First-principles data

clean (110) surface of GaAs, surface As atom (bonded to 3 Ga; level with the surface's top heavy atom; one of 6 alike) by HSE06 ΔSCF on r2SCAN+rVV10 geometries (remark: its calibration, in a metal, may not carry over) => vacuum-referenced As 3d5/2 core-level binding energy calibrated against one experimental peak 45.52 eV
Mo(110), with half a layer of O in threefold hollows (2×1), As atom (in AsH; bonded to H, and to 3 Mo of the surface) of reacted AsH3 (split into AsH (on Mo) and 2 × H (on Mo)), coverage 0.89 per nm² by RPBE ΔSCF on r2SCAN+rVV10 geometries (remark: its lab check passed, but had no case like this; its calibration, in a metal, may not carry over; other products may be lower) => As 3d5/2 XPS peak position on a Fermi-referenced binding-energy scale calibrated with one measured line 40.45 eV